DFT results

At the r2SCAN level, monoclinic Na<sub>4</sub>Ni<sub>2</sub>AlGaF<sub>14</sub> (space group C2/m) (remark: not the ground state) shows a magnetization M of 0.18 μB per atom.